Calculated properties

We ran rev-vdW-DF2 on the band of the bend of OH bonded to Ga and W (mixed with the W-F stretch of F bonded to W; the lower in wavenumber of 2 such; one mode per cell) at the reacting site after the step O-H* + WF6 → O-WF5* + HF on amorphous InGaZnO4 with 6.9 OH per nm² (1.2 nm² cell) (remark: not checked against measurements; one small patch, and a learned potential made the glass; the product may have lower forms) and found that its absolute IR intensity A per cell (E-field perpendicular to the surface) is 57 km/mol.
When the band of the Si-O stretch of O bonded to Hf and Si (mixed with the Hf-O stretch of O bonded to Hf and Si; one mode per cell) at the reacting site after the step O-H* + HfCp(NMe2)3 → O-Hf(C5H5)(NMe2)2* + HNMe2 on hydroxylated α-cristobalite SiO2(101) (single silanols, 4.9 OH/nm²) (1.6 nm² cell) is calculated with DFT-PBEsol (remark: not checked against measurements; the product may have lower forms; rough, from few k-points), the integrated IR absorption intensity per cell, summed over both in-plane polarisations is 250 km/mol.